At the DFT (LDA) level, multilayer MoSe₂ with 4 layers in AbA/BcB/CaC/BcB registry (stacking written from the bottom layer up, anion sites capitalized) (remark: not checked against measurements) shows a mean electrostatic potential at layer 2's atoms minus layer 1's (from the bottom) of -53.7 mV, a mean electrostatic potential at layer 3's atoms minus layer 2's (from the bottom) of -64.9 mV and a mean electrostatic potential at layer 4's atoms minus layer 3's (from the bottom) of 49.6 mV.